DFT results

r2SCAN gives scandium diffusing by the vacancy mechanism in titanium trialuminide (TiAl3) [I4/mmm] (replacing aluminum, with an aluminum-site vacancy as its partner) a m_Sc at the TS of 0.23 Bohr magnetons, a saddle-point relaxation volume of 7.8 Å3, a shortest Sc-Al interatomic distance at the saddle point of 2.75 Å and a shortest Sc-Ti interatomic distance at the saddle point of 2.83 Å.